First-principles data

Within DD-PBE0 on r2SCAN geometries, an extra Zr atom in amorphous HfO2 (charge 0, mean over cells' lowest sites) (remark: not checked against measurements; a learned potential made the glass; charge or spin leaves the guest in some cells; the glass settled further in some cells) is found to have a solution energy (against a free Zr atom) of -4.44 eV.
a dangling bond of Ge3≡Ge• type near the Ge(001)/SiO2 interface (0.7 Å into the Ge from interface 1, total charge 0, reaction: Ge• + HCl → Ge-Cl + H) was studied in HISS (remark: one path at one site in one model; the released atom ends up bonded, not free; an end point may not be fully relaxed; not checked against measurements), where its energy of the final state relative to the neutral dangling bond alone and HCl in the gas equals 0.73 eV.
An O atom (neighbours Ga at 1.81 Å (which has 4 O), Zn at 1.91 Å (4 O), In at 2.24 Å (5 O); 3.52 Å from the defect) at an O vacancy holding one H (charge -1; as H on metal; the missing O was bonded to 2 In and 2 Zn; nearest metals In at 1.7 Å, In at 2.1 Å, Zn at 2.3 Å, Zn at 2.3 Å and In at 3.2 Å) in amorphous multicomponent oxide with In, Ga and Zn cations in a mole ratio of 4:2:3 was studied in LAK on r2SCAN geometries (remark: such values missed their lab check; a learned potential made the glass; metals trap two of the electrons, and in HSE06 such forms are almost never as stable as charge +1), where its quadrupole coupling C_Q of ¹⁷O equals 4.82 MHz and its field-gradient asymmetry η equals 0.09.
A vacancy on the Zr sublattice (VZr) in tetragonal ZrSiO4 (#141) (μ_tot(q = -1) = 1 μB, μ_tot(q = -2) = 0 μB) was studied in DD-r2SCAN (remark: one charge is never the lowest (negative U); the carrier changes its orbital on the way; from an extrapolated curve; such barriers missed their lab check, and real ones can be far lower), where its classical capture barrier from the configuration-coordinate curves (hole capture at charge -2) equals 0.10 eV.
Within r2SCAN-D4//ωB97X-D3(BJ) (ωB97X-V for some structures), the exchange reaction WH2(O)Cl2(g) + SiH4(g) → WH3(O)Cl(g) + SiH3Cl(g) (remark: not checked against measurements) is found to have an activation enthalpy at 298 K (from separated reactants, singlet path) of 71.8 kJ/mol.
Within DFT (r2SCAN), an In atom (bonded to 5 O; 2.35 Å from the defect) at an O vacancy (charge +2; the missing O was bonded to 3 In; nearest metals In at 2.3 Å, In at 2.5 Å, In at 2.8 Å, In at 3.2 Å and In at 3.2 Å) in amorphous indium-zinc oxide (5:1 In:Zn) (remark: such values missed their lab check, which had only other elements; a learned potential made the glass) is found to have a quadrupole coupling C_Q of ¹¹⁵In of -232 MHz and a field-gradient asymmetry η of 0.59.
An N atom (bonded to 3 Si, and to Zr of the surface) of intact adsorbed trisilylamine on hydroxylated monoclinic ZrO2(-111), with 4.5 bridging OH per nm² (coverage 0.75 per nm²) was studied in r2SCAN on r2SCAN+rVV10 geometries, where its Bader charge of N (ground state) equals -2.26 e, its Bader charge of N (with the core hole, counting its charge) equals -1.72 e and its adsorbate's gain of Bader electrons with the core hole (which overstates the charge transfer) equals 0.22.
A Ge dopant on an Y site (GeY) in cubic Y2O3 (#206) (charge 0, spin 1/2, on the Y site with 6 O at a mean 2.28 Å, about C3 symmetry, nucleus: Y with 6 O at 2.24 to 2.35 Å, 3.79 Å from the atom with the most spin, mean of 3 alike) was studied in r2SCAN on HSE06 geometries (remark: this charge is never the stable one), where its net spin on the atom (in its Voronoi cell) equals 0.006 electrons.
the gas-phase dissociative electron attachment e⁻ + ZrPh(OMe)3 → ZrPh(OMe)2⁻ + OCH3 was studied in B2GP-PLYP-D3(BJ)//ωB97X-D3(BJ) (remark: not checked against measurements; a ground state's spin is unsure), where its thermochemical threshold energy at 0 K equals 4.71 eV.
the aqueous cleavage of the Zn-O bond of Zn(OH)(H2O)2-OIn(OH)2(H2O) (a cluster model of an oxide of In, Ga, Zn or Sn, such as IGZO or ITO) by acid hydrolysis with H3O⁺ (microsolvated by 3 additional H2O, c(etchant) = 1 mol/L, bond hydrolysis) was studied in r2SCAN-D4/SMD//B3LYP-D4 (remark: this method missed its lab check; includes the metal's uptake of water; the metal may hold too few waters; forms with a further bridge, which can be much lower, were left out), where its Gibbs energy of the transition state relative to the separated reactants (Zn-O breaks, 25 °C) equals -35.5 kJ/mol.
the reaction SiH2I2* → SiH2I* + I* on Si-terminated tetragonal MoSi2(112) precovered with 4.0 N(CH3)2 per nm² (1.24 nm² of surface per periodic cell) was studied in optB88-vdW//rev-vdW-DF2 (remark: not checked against measurements), where its reaction energy (each species adsorbed separately) equals -0.77 eV.
Within DFT (r2SCAN), a Ga atom (bonded to 5 O; 3.89 Å from the defect) at an O vacancy (charge 0; the missing O was bonded to 3 Ga; nearest metals Ga at 1.4 Å, Ga at 1.5 Å, Ga at 2.8 Å, Ga at 3.2 Å and Ga at 3.3 Å) in amorphous form of Ga2O3 (remark: such values missed their lab check; a learned potential made the glass) is found to have a quadrupole coupling C_Q of ⁷¹Ga of -7.1 MHz and a field-gradient asymmetry η of 0.69.
An F atom (in F4W; bonded to W, and to Hf of the surface; F-W 2.25 Å, F-surface Hf 2.06 Å) of the adsorbed product of the step WF5* → WF4* + F* (earlier: WF6 dissociates at its bond to F) on bare monoclinic HfO2(-111) (coverage 0.76 per nm²) was studied in HSE06 ΔSCF on r2SCAN+rVV10 geometries (remark: its lab check passed, but had no case like this; the product may have lower forms), where its core-level F 1s binding energy (from the vacuum level of the adsorbate-free surface, calibrated to one measured line) equals 690.03 eV.
The reaction O-H* + (O)2Zr(NMe2)2* → (O)3Zr(NMe2)* + HNMe2 (later ligand exchange; following O-H* + Zr(NMe2)4 → O-Zr(NMe2)3* + HNMe2 and then O-H* + O-Zr(NMe2)3* → (O)2Zr(NMe2)2* + HNMe2; the grafted Zr is bonded to two O and one OH of the surface) on hydroxylated α-Al2O3(0001), with 15.3 bridging OH per nm² (1.37 nm² cell) was studied in RPBE//r2SCAN+rVV10 (remark: r2SCAN+rVV10 missed its lab check on barriers), where its activation barrier equals 0.09 eV, its reverse barrier (from the adsorbed products) equals 0.98 eV and its overall barrier (largest rise from any state to a later one, desorption included) equals 0.09 eV.
Within r2SCAN+rVV10//rev-vdW-DF2, the CH3F adsorbate on the Co/Si-terminated CoSi2(110) facet (remark: the same calculation in rev-vdW-DF2 missed its lab check on binding energies) is found to have a harmonic free energy of adsorption at 10 Pa (200 °C) of 0.65 eV, a harmonic free energy of adsorption at 10 Pa (300 °C) of 0.84 eV and a harmonic free energy of adsorption at 10 Pa (400 °C) of 1.04 eV.
The reaction Si-O + HCl → Si-Cl + H-O of one molecule with one Si-O bond in a-SiO2 (normal density, bond-switching model) (attack at the Si of one SiO4 unit, 1.62 Å bond taken as typical, leaving O shared by 2 Si with a bridging angle of 127°) was studied in r2SCAN+rVV10 (remark: this method missed its lab check on reaction energies; the glass is a bond-switching model), where its reaction energy (from the free gas and the empty glass, negative if favourable) equals 1.08 eV.